Simulation summary

Within DFT (PBE), InGa3O6 (Cm) (+2.4% biaxial strain in the (100) plane) is found to have an electron effective mass of 0.18 electron masses.

Within DFT (PBE), Sn$_3$SiO$_8$ (Pmmm, No. 47) ((010) in-plane biaxial strain of +2%) is found to have an electron effective mass of 0.17 electron masses.

Within GLLB-SC, Al$_4$Te$_2$SeS (P3m1, No. 156) ([1-100] axis strained uniaxially by -1%) is found to have an electron effective mass of 0.45 electron masses.

MgCd2Zn3O6 (C222) was studied in PBEsol+D3, where its electron effective mass equals 0.12 electron masses.

Within r2SCAN meta-GGA, Na$_2$H$_2$OTe (Pm, No. 6) is found to have an electron effective mass of 0.31 electron masses.

Within DFT-LDA, Ge2BiScS5 (P3m1) is found to have an electron effective mass of 0.71 electron masses.

SnSiO$_4$ (Cc, No. 9) (under uniaxial strain of +2.4% in the [010] direction, other dimensions fixed) was studied in LAK, where its electron effective mass equals 0.50 electron masses.

Within r2SCAN meta-GGA, antifluorite potassium hexabromoplatinate(IV) (strained +3.6% in shear between [110] and [001]) is found to have an electron effective mass of 0.47 electron masses.

GaB$_4$P$_5$ (Cm, No. 8) (strained +1.2% in shear between [001] and [010]) was studied in GFN1-xTB (tight binding) (remark: doubtful), where its electron effective mass equals 0.43 electron masses.

rock-salt sodium bromide (Fm-3m, No. 225) was studied in DFT (PBE), where its electron effective mass equals 0.33 electron masses.

Within DFT (PBE), Ag$_2$TaNbO$_6$ (R-3, No. 148) is found to have an electron effective mass of 0.46 electron masses.

Within WC, BePdF6 (R-3) (-3.6% biaxial strain in the (0001) plane) (remark: doubtful) is found to have an electron effective mass of 3.15 electron masses.

Li$_6$NCl$_3$ (I4/m, No. 87) was studied in DFT (PBE), where its electron effective mass equals 0.43 electron masses.

Within DFT (PBE), BaCaHf$_2$O$_6$ (P4/mmm, No. 123) is found to have an electron effective mass of 0.49 electron masses.

Sc$_2$InAlN$_4$ (C2/m, No. 12) was studied in AM05 (remark: doubtful), where its electron effective mass equals 0.62 electron masses.

Within DFT (PBEsol), YSc$_4$In$_3$N$_8$ (Pm, No. 6) ((001) in-plane biaxial strain of +2%) is found to have an electron effective mass of 0.35 electron masses.

Within DFT (PBEsol), cubic SrF2 (Fm-3m) (-1.6% biaxial strain in the (110) plane) is found to have an electron effective mass of 0.51 electron masses.

Within DFT (PBE), Cd$_4$Zn$_3$S$_7$ (Imm2, No. 44) is found to have an electron effective mass of 0.14 electron masses.

Within r2SCAN meta-GGA, Al3BiAsSb (P3m1) (remark: doubtful: the gap is so narrow that the bands may be inverted) is found to have an electron effective mass of 0.08 electron masses.

Within mBJ, Au$_2$BiInO$_4$ (P-3m1, No. 164) is found to have an electron effective mass of 0.62 electron masses.

RbGaH$_4$ (I-4m2, No. 119) (strained +4.5% in shear between [001] and [110]) was studied in DFT-LDA, where its electron effective mass equals 0.35 electron masses.

In the lab, unstrained CdS (wurtzite, P63mc) shows an electron mass of 0.208 m_e. cadmium sulfide (CdS) (P3m1, No. 156) ((0001) in-plane biaxial strain of +3%) was studied in DFT-LDA, where its electron effective mass equals 0.08 electron masses.

SnGe3O8 (Immm) was studied in DFT (PBE), where its electron effective mass equals 0.21 electron masses.

Within PBE+D3, PbCd$_4$S$_4$Se (I-4m2, No. 119) ((100) in-plane biaxial strain of -1.5%) is found to have an electron effective mass of 0.21 electron masses.